Computed values

| crystal | case | functional | remark | result |
|---|---|---|---|---|
| isolated system of one neutral rubidium atom and one neutral yttrium atom | lowest electronic state found, classical scattering by the repulsive part of the potential, by centre-of-mass energy | scalar-relativistic CCSD(T) | not checked against measurements | momentum-transfer cross section (at 100 eV) 5.27 Å²; momentum-transfer cross section (at 300 eV) 3.13 Å²; momentum-transfer cross section (at 1000 eV) 1.59 Å² |
| an isolated pair of neutral K and Se atoms | lowest electronic state found, classical scattering by the repulsive part of the potential, by centre-of-mass energy | scalar-relativistic CCSD(T) | not checked against measurements | momentum-transfer cross section (at 100 eV) 4.04 Å²; momentum-transfer cross section (at 300 eV) 2.37 Å²; momentum-transfer cross section (at 1000 eV) 1.14 Å² |
| isolated system of one neutral titanium atom and one neutral platinum atom | lowest electronic state found, classical scattering by the repulsive part of the potential, by centre-of-mass energy | scalar-relativistic CCSD(T) | not checked against measurements | momentum-transfer cross section (at 100 eV) 4.11 Å²; momentum-transfer cross section (at 300 eV) 2.69 Å²; momentum-transfer cross section (at 1000 eV) 1.55 Å²; momentum-transfer cross section (at 3000 eV) 0.834 Å² |
| isolated system of one neutral hydrogen atom and one neutral yttrium atom | lowest electronic state found, classical scattering by the repulsive part of the potential, by centre-of-mass energy | scalar-relativistic LDA | not checked against measurements | momentum-transfer cross section (at 100 eV) 1.11 Å²; momentum-transfer cross section (at 300 eV) 0.490 Å²; momentum-transfer cross section (at 1000 eV) 0.161 Å²; momentum-transfer cross section (at 3000 eV) 0.0506 Å² |
| isolated system of one neutral xenon atom and one neutral platinum atom | lowest electronic state found, classical scattering by the repulsive part of the potential, by centre-of-mass energy | scalar-relativistic r2SCAN | not checked against measurements | momentum-transfer cross section (at 100 eV) 5.76 Å²; momentum-transfer cross section (at 300 eV) 3.86 Å²; momentum-transfer cross section (at 1000 eV) 2.26 Å²; momentum-transfer cross section (at 3000 eV) 1.27 Å² |
| isolated system of one neutral argon atom and one neutral iron atom | lowest electronic state found, classical scattering by the repulsive part of the potential, by centre-of-mass energy | scalar-relativistic Hartree-Fock | not checked against measurements | momentum-transfer cross section (at 100 eV) 3.29 Å²; momentum-transfer cross section (at 300 eV) 1.84 Å²; momentum-transfer cross section (at 1000 eV) 0.954 Å²; momentum-transfer cross section (at 3000 eV) 0.449 Å² |
| isolated system of one neutral strontium atom and one neutral lead atom | lowest electronic state found, classical scattering by the repulsive part of the potential, by centre-of-mass energy | scalar-relativistic LDA | not checked against measurements | momentum-transfer cross section (at 100 eV) 5.72 Å²; momentum-transfer cross section (at 300 eV) 3.59 Å²; momentum-transfer cross section (at 1000 eV) 2.04 Å²; momentum-transfer cross section (at 3000 eV) 1.11 Å² |
| isolated neutral Zn–Zn diatomic system | lowest electronic state found, classical scattering by the repulsive part of the potential, by centre-of-mass energy | scalar-relativistic CCSD(T) | not checked against measurements; less sure, as one determinant describes the pair poorly | momentum-transfer cross section (at 300 eV) 2.29 Å² |
| isolated system of one neutral zirconium atom and one neutral lead atom | lowest electronic state found, classical scattering by the repulsive part of the potential, by centre-of-mass energy | scalar-relativistic ωB97M-V | not checked against measurements | momentum-transfer cross section (at 100 eV) 5.77 Å²; momentum-transfer cross section (at 300 eV) 3.65 Å²; momentum-transfer cross section (at 1000 eV) 2.08 Å²; momentum-transfer cross section (at 3000 eV) 1.15 Å² |
| isolated system of one neutral silicon atom and one neutral iron atom | lowest electronic state found, classical scattering by the repulsive part of the potential, by centre-of-mass energy | scalar-relativistic ωB97M-V | not checked against measurements | momentum-transfer cross section (at 100 eV) 2.88 Å²; momentum-transfer cross section (at 300 eV) 1.74 Å²; momentum-transfer cross section (at 1000 eV) 0.841 Å²; momentum-transfer cross section (at 3000 eV) 0.384 Å² |
| isolated system of one neutral beryllium atom and one neutral molybdenum atom | lowest electronic state found, classical scattering by the repulsive part of the potential, by centre-of-mass energy | scalar-relativistic Hartree-Fock | not checked against measurements | momentum-transfer cross section (at 100 eV) 2.26 Å²; momentum-transfer cross section (at 300 eV) 1.21 Å²; momentum-transfer cross section (at 1000 eV) 0.534 Å²; momentum-transfer cross section (at 3000 eV) 0.217 Å² |
| isolated system of one neutral copper atom and one neutral arsenic atom | lowest electronic state found, classical scattering by the repulsive part of the potential, by centre-of-mass energy | scalar-relativistic ωB97M-V | not checked against measurements | momentum-transfer cross section (at 100 eV) 3.60 Å²; momentum-transfer cross section (at 300 eV) 2.31 Å²; momentum-transfer cross section (at 1000 eV) 1.27 Å²; momentum-transfer cross section (at 3000 eV) 0.646 Å² |
| isolated system of one neutral vanadium atom and one neutral yttrium atom | lowest electronic state found, classical scattering by the repulsive part of the potential, by centre-of-mass energy | scalar-relativistic ωB97M-V | not checked against measurements | momentum-transfer cross section (at 100 eV) 3.87 Å²; momentum-transfer cross section (at 300 eV) 2.43 Å²; momentum-transfer cross section (at 1000 eV) 1.31 Å²; momentum-transfer cross section (at 3000 eV) 0.649 Å² |
| isolated system of one neutral potassium atom and one neutral iodine atom | lowest electronic state found, classical scattering by the repulsive part of the potential, by centre-of-mass energy | scalar-relativistic r2SCAN | not checked against measurements | momentum-transfer cross section (at 100 eV) 5.11 Å²; momentum-transfer cross section (at 300 eV) 2.96 Å²; momentum-transfer cross section (at 1000 eV) 1.46 Å²; momentum-transfer cross section (at 3000 eV) 0.712 Å² |
| isolated system of one neutral magnesium atom and one neutral iron atom | lowest electronic state found, classical scattering by the repulsive part of the potential, by centre-of-mass energy | scalar-relativistic ωB97M-V | not checked against measurements | momentum-transfer cross section (at 100 eV) 2.86 Å²; momentum-transfer cross section (at 300 eV) 1.63 Å²; momentum-transfer cross section (at 1000 eV) 0.751 Å²; momentum-transfer cross section (at 3000 eV) 0.345 Å² |
| an isolated pair of neutral Ir and Pb atoms | lowest electronic state found, classical scattering by the repulsive part of the potential, by centre-of-mass energy | scalar-relativistic CCSD(T) | not checked against measurements | momentum-transfer cross section (at 100 eV) 6.06 Å²; momentum-transfer cross section (at 300 eV) 4.05 Å² |
| isolated system of one neutral sulfur atom and one neutral osmium atom | lowest electronic state found, classical scattering by the repulsive part of the potential, by centre-of-mass energy | scalar-relativistic LDA | not checked against measurements | momentum-transfer cross section (at 100 eV) 3.89 Å²; momentum-transfer cross section (at 300 eV) 2.50 Å²; momentum-transfer cross section (at 1000 eV) 1.35 Å²; momentum-transfer cross section (at 3000 eV) 0.695 Å² |
| isolated system of one neutral boron atom and one neutral zinc atom | lowest electronic state found, classical scattering by the repulsive part of the potential, by centre-of-mass energy | scalar-relativistic ωB97M-V | not checked against measurements | momentum-transfer cross section (at 100 eV) 1.92 Å²; momentum-transfer cross section (at 300 eV) 1.05 Å²; momentum-transfer cross section (at 1000 eV) 0.472 Å²; momentum-transfer cross section (at 3000 eV) 0.189 Å² |
| isolated system of one neutral argon atom and one neutral thallium atom | lowest electronic state found, classical scattering by the repulsive part of the potential, by centre-of-mass energy | scalar-relativistic MP2 | not checked against measurements | momentum-transfer cross section (at 100 eV) 4.77 Å²; momentum-transfer cross section (at 300 eV) 2.87 Å²; momentum-transfer cross section (at 1000 eV) 1.54 Å² |
| isolated system of one neutral neon atom and one neutral lead atom | lowest electronic state found, classical scattering by the repulsive part of the potential, by centre-of-mass energy | scalar-relativistic MP2 | not checked against measurements | momentum-transfer cross section (at 100 eV) 3.79 Å²; momentum-transfer cross section (at 300 eV) 2.29 Å²; momentum-transfer cross section (at 1000 eV) 1.16 Å²; momentum-transfer cross section (at 3000 eV) 0.573 Å² |
| isolated system of one neutral helium atom and one neutral boron atom | lowest electronic state found, classical scattering by the repulsive part of the potential, by centre-of-mass energy | scalar-relativistic MP2 | not checked against measurements | momentum-transfer cross section (at 100 eV) 0.569 Å²; momentum-transfer cross section (at 300 eV) 0.222 Å²; momentum-transfer cross section (at 1000 eV) 0.0549 Å² |
| an isolated pair of neutral Cl and Sb atoms | lowest electronic state found, classical scattering by the repulsive part of the potential, by centre-of-mass energy | scalar-relativistic MP2 | not checked against measurements | momentum-transfer cross section (at 100 eV) 4.48 Å²; momentum-transfer cross section (at 300 eV) 2.65 Å²; momentum-transfer cross section (at 1000 eV) 1.37 Å² |
| isolated system of one neutral cadmium atom and one neutral tungsten atom | lowest electronic state found, classical scattering by the repulsive part of the potential, by centre-of-mass energy | scalar-relativistic MP2 | not checked against measurements | momentum-transfer cross section (at 100 eV) 5.35 Å²; momentum-transfer cross section (at 300 eV) 3.45 Å² |
| isolated system of one neutral argon atom and one neutral zirconium atom | lowest electronic state found, classical scattering by the repulsive part of the potential, by centre-of-mass energy | scalar-relativistic Hartree-Fock | not checked against measurements | momentum-transfer cross section (at 100 eV) 4.39 Å²; momentum-transfer cross section (at 300 eV) 2.55 Å²; momentum-transfer cross section (at 1000 eV) 1.24 Å²; momentum-transfer cross section (at 3000 eV) 0.592 Å² |
| isolated system of one neutral selenium atom and one neutral rhenium atom | lowest electronic state found, classical scattering by the repulsive part of the potential, by centre-of-mass energy | scalar-relativistic CCSD(T) | not checked against measurements | momentum-transfer cross section (at 100 eV) 4.81 Å²; momentum-transfer cross section (at 300 eV) 3.11 Å²; momentum-transfer cross section (at 1000 eV) 1.74 Å² |
| isolated system of one neutral chromium atom and one neutral antimony atom | lowest electronic state found, classical scattering by the repulsive part of the potential, by centre-of-mass energy | scalar-relativistic r2SCAN | not checked against measurements | momentum-transfer cross section (at 100 eV) 4.61 Å²; momentum-transfer cross section (at 300 eV) 2.82 Å²; momentum-transfer cross section (at 1000 eV) 1.46 Å²; momentum-transfer cross section (at 3000 eV) 0.766 Å² |
| isolated system of one neutral argon atom and one neutral rhenium atom | lowest electronic state found, classical scattering by the repulsive part of the potential, by centre-of-mass energy | scalar-relativistic MP2 | not checked against measurements | momentum-transfer cross section (at 100 eV) 4.22 Å²; momentum-transfer cross section (at 300 eV) 2.62 Å²; momentum-transfer cross section (at 1000 eV) 1.42 Å² |
| isolated system of one neutral vanadium atom and one neutral ruthenium atom | lowest electronic state found, classical scattering by the repulsive part of the potential, by centre-of-mass energy | scalar-relativistic PBE0 | not checked against measurements | momentum-transfer cross section (at 100 eV) 3.54 Å²; momentum-transfer cross section (at 300 eV) 2.33 Å²; momentum-transfer cross section (at 1000 eV) 1.34 Å²; momentum-transfer cross section (at 3000 eV) 0.696 Å² |
| isolated system of one neutral helium atom and one neutral hafnium atom | lowest electronic state found, classical scattering by the repulsive part of the potential, by centre-of-mass energy | scalar-relativistic PBE0 | not checked against measurements | momentum-transfer cross section (at 100 eV) 1.72 Å²; momentum-transfer cross section (at 300 eV) 0.888 Å²; momentum-transfer cross section (at 1000 eV) 0.381 Å²; momentum-transfer cross section (at 3000 eV) 0.154 Å² |
| an isolated pair of neutral Pd atoms | lowest electronic state found, classical scattering by the repulsive part of the potential, by centre-of-mass energy | scalar-relativistic CCSD(T) | not checked against measurements | momentum-transfer cross section (at 100 eV) 4.92 Å²; momentum-transfer cross section (at 300 eV) 3.17 Å²; momentum-transfer cross section (at 1000 eV) 1.83 Å²; momentum-transfer cross section (at 3000 eV) 1.02 Å² |
| isolated system of one neutral chlorine atom and one neutral cadmium atom | lowest electronic state found, classical scattering by the repulsive part of the potential, by centre-of-mass energy | scalar-relativistic ωB97M-V | not checked against measurements; the basis may hold a barely bound electron too tightly | momentum-transfer cross section (at 3000 eV) 0.636 Å² |
| isolated system of one neutral neon atom and one neutral silver atom | lowest electronic state found, classical scattering by the repulsive part of the potential, by centre-of-mass energy | scalar-relativistic r2SCAN | not checked against measurements | momentum-transfer cross section (at 100 eV) 3.31 Å²; momentum-transfer cross section (at 300 eV) 1.93 Å²; momentum-transfer cross section (at 1000 eV) 0.961 Å²; momentum-transfer cross section (at 3000 eV) 0.451 Å² |